First-principles data

We ran DFT (PBE) on double perovskite LiLa<sub>2</sub>TaO<sub>6</sub> (+2% biaxial strain in the (001) plane) and found that its average electron effective mass is 2.16 m_0.
We ran DFT (PBEsol) on Si2COS (space group Cc) (-1.6% uniaxial strain along [010]) (remark: doubtful) and found that its average electron effective mass is 0.62 m_0.